Computed values

Task: estimate the MACE-MPA-0 (machine-learned potential) result for In₄Al₂AsSb₅ [C2].
Answer: ΔH_f -0.2 eV atom⁻¹